crystal & symmetry & case & functional & remark & result \\
\hline
Ge$_{10}$Si$_3$C$_3$ & P3m1 & Vac$_\text{Ge}$ (q = 0) center (site 3 of 10), 48-atom cell & HSE06 & doubtful: a label or description may not fit the structure that was computed & density of states within about 0.4 eV of the Fermi level 0.128 states/eV per atom \\
MgHfPtZn & F$\bar{4}$3m & - & vdW-DF-C09 & - & density of states within about 0.4 eV of the Fermi level 0.418 states/eV per atom \\
ScRhCu$_2$ & P4/mmm & - & r²SCAN & - & density of states within about 0.4 eV of the Fermi level 0.208 states/eV per atom \\
Zr$_2$Nb$_3$Fe & R$\bar{3}$m & - & r²SCAN & - & density of states within about 0.4 eV of the Fermi level 0.862 states/eV per atom \\
RhCo & P3m1 & Ni$_\text{Co}$ center (site 6 of 7), 14.3% Ni & PBEsol & - & density of states within about 0.4 eV of the Fermi level 1.282 states/eV per atom; spin polarisation near the Fermi level -15.12 %; net spin moment of the cell 12.69 μB; largest spin moment on one atom 1.887 μB \\
ordered Ga$_{1.5}$Al$_{0.5}$NSb & P1 & - & r²SCAN+SOC & - & density of states within about 0.4 eV of the Fermi level 0.158 states/eV per atom \\
TaSnSe$_2$ & P$\bar{6}$m2 & - & HSE06 & - & density of states within about 0.4 eV of the Fermi level 0.330 states/eV per atom \\
Pd$_6$Cu$_5$Ge & Immm & Vac$_\text{Cu}$ (q = 0) center (next to 8 Pd), 24-atom cell & PBEsol & - & density of states within about 0.4 eV of the Fermi level 0.312 states/eV per atom \\